the (110) Sc2RhZn surface (space group Fm-3m, #225) (4.6 Å thick film) was studied in WC, where its D(E) averaged from about 0.2 eV below to about 0.2 eV above EF equals 1.084 states/eV per atom.
Within r2SCAN+SOC, a neutral Mg antisite on the In site (next to 4 In and 8 Mg) in Mg4In3Ga2 (space group C2/m, #12) (36-atom supercell, referenced to the pure elements) (remark: doubtful: it includes the strain energy of another functional's geometry) is found to have a formation enthalpy of 0.21 eV.
Within SCAN+rVV10, the (010) ordered Cd0.2Zn0.8Te surface (space group Cm, #8) (8.7 Å thick film) (remark: doubtful: it includes the strain energy of another functional's geometry) is found to have a surface formation energy of 0.38 J/m^2.
the (11-20) Ti2Ni3Si4 surface (space group P-3m1, #164) (5.7 Å thick film) was studied in HSE12s (remark: doubtful: it includes the strain energy of another functional's geometry), where its surface formation energy equals 1.85 J/m^2.
the (10-10) CoAuCu4Sn6 surface (space group P-3m1, #164) (3.5 Å thick film) was studied in hybrid DFT (HSE06), where its E_vac − EF equals 4.46 eV.
the (100) Ca2AsH surface (space group P4/nmm, #129) (4.4 Å thick film) was studied in hybrid DFT (HSE06), where its surface formation energy equals 0.49 J/m^2.
Within PET-OMat-S (machine-learned potential), Pt4Se3S (space group P-1) is found to have a bulk elastic modulus of 123 GPa.
the (101) Ti3MoCo2 surface (space group P4/mmm, #123) (8.6 Å thick film) was studied in r2SCAN+rVV10, where its surface formation energy equals 2.98 J/m^2.
Within r2SCAN+SOC, a neutral Rh-site vacancy in Sc3Rh2Ag (space group P4/mmm, #123) (24-atom supercell, referenced to the pure elements) (remark: doubtful) is found to have a formation enthalpy of 2.66 eV.
the (110) VPd2Zn surface (space group P4/mmm, #123) (7.7 Å thick film) was studied in DFT (LDA) (remark: doubtful: the result may owe much to the strain of another method's geometry), where its E_vac − EF equals 4.75 eV.
A 2D sheet of Mo2SSe2Te was studied in N12-SX (remark: doubtful), where its conduction band minimum below the vacuum level equals 3.69 eV.
Within DFT (LDA), CoNiCu2 (space group P-6m2, #187) is found to have a net magnetization of 0.43 Bohr magnetons per atom.
Within DFT (r2SCAN), IrCoGa2 (space group Fm-3m, #225) is found to have a lattice parameter a of 5.927 angstrom.
Within DFT-PBEsol, the (11-20) LaYBiTe surface (space group R3m, #160) (6.7 Å thick film) is found to have a surface formation energy of 0.93 J/m^2.
the (010) NiCu5 surface (space group Amm2, #38) (6.3 Å thick film) was studied in hybrid DFT (HSE06), where its D(E) averaged from about 0.2 eV below to about 0.2 eV above EF equals 0.255 states/eV per atom.
Within DFT (r2SCAN), Ta2Ir5RuSi4 (space group I4/mmm, #139) is found to have a volumetric mass density of 15.44 g cm⁻³, an avg. NN distance rNN of 2.544 angstrom, a lattice parameter a of 4.045 angstrom, a unit-cell parameter c of 20.19 angstrom, an avg. distance from Ru to its 13 NNs of 2.676 angstrom and an avg. distance from Ir to its 13 NNs of 2.745 angstrom.
Within PET-OMat-S (machine-learned potential), ordered LaP0.5As0.5 (space group R-3m, #166) is found to have a lowest ω_opt(Γ) (< 0 if imaginary) of 91.41 cm-1.
Within r2SCAN+rVV10, a neutral Ge-site vacancy (site 2 of 2) in GeSi2 (space group P2/m, #10) (48-atom cell, Ge-rich growth conditions) is found to have a formation enthalpy of 3.86 eV.
Within hybrid DFT (HSE06), a Sb-for-Ge substitution in La2Cu2GeSn (space group P-6m2, #187) (substituted fraction x = 1/4) is found to have a D(E) averaged from about 0.4 eV below to about 0.4 eV above EF of 0.391 states/eV per atom.
Nb substituting for W in WMoSe2Te2 (space group P-3m1) (1 in 6) was studied in MACE-MPA-0 (machine-learned potential) (remark: doubtful: it includes the strain energy of another functional's geometry), where its substitution energy E_sub equals -1.27 eV.
Within rVV10, a sheet of Li2HOCl (space group P4mm) (5 layers) (remark: doubtful) is found to have an E_vac − EF of 8.55 eV.
Sc3CuAg2Se6 (space group P-31m) was studied in DFT (r2SCAN), where its bulk elastic modulus equals 72 GPa.
The (100) surface of LaIr2Al2 (space group P4/nmm) (10.7 Å film) was studied in MS-B86bl (remark: doubtful: it includes the strain energy of another functional's geometry), where its surface formation energy equals 1.63 J/m^2.
Tl2HgSnS4 (space group C2, #5) was studied in DFT-PBEsol, where its volume per atom equals 26.0 Å3/atom.
Within BLYP, the (010) Cd4HgS3Te2 surface (space group Cm, #8) (4.3 Å thick film) is found to have a calculated minimum vertical band gap of 2.137 eV.
Within DFT-PBEsol, a neutral Na-site vacancy in NaZnSO4F (space group C2/c, #15) (32-atom supercell, referenced to the pure elements) is found to have a formation enthalpy of 5.10 eV.
the (100) NdCoSi3 surface (space group I4mm, #107) (6.1 Å thick film) was studied in DFT-PBEsol, where its net magnetization equals 0.65 Bohr magnetons per atom.
Within DFT (r2SCAN), neutral Cu in an interstitial position in CsRhSe2 (space group R3m, #160) (supercell size: 28 atoms) is found to have a maximum atomic displacement in the host lattice of 0.123 angstrom.
Within DFT-PBEsol, the (100) CdZn4Se4Te surface (space group Imm2, #44) (8.2 Å thick film) is found to have a conduction band minimum below the vacuum level of 3.87 eV.
Within DFT-PBEsol, the (001) surface of Hf2CuSi4 (space group Cmcm) (7.3 Å film) is found to have an E_vac − EF of 4.35 eV.
Within r2SCAN+SOC, N substituting for C in La5Pb3C (space group P63/mcm) (1 in 4) is found to have a D(E) averaged from about 0.4 eV below to about 0.4 eV above EF of 0.733 states/eV per atom.
A Gd-for-Zr substitution in ordered Zr0.5Ti0.5Se2 (space group P2/m, #10) (substituted fraction x = 1/4) was studied in rVV10+SOC, where its D(E) averaged from about 0.4 eV below to about 0.4 eV above EF equals 0.244 states/eV per atom, its total magnetization of the cell equals 6.872 μ_B, its largest single-site spin moment (m_max) equals 6.706 μ_B and its magnitude of the largest atomic orbital magnetic moment equals 0.039 μ_B.